Calculated properties

orthorhombic Ir3RhNb4 (space group Pmmm, no. 47) was studied in DFT-r2SCAN, where its elastic constant (C11) equals 449 GPa, its elastic constant (C12) equals 193 GPa, its elastic constant (C13) equals 194 GPa, its elastic constant (C22) equals 333 GPa, its elastic constant (C23) equals 248 GPa and its elastic constant (C33) equals 333 GPa.
Within r2SCAN+U, AgCu2F6 (space group P21/c) is found to have a magnetic moment of 0.0 μB per atom.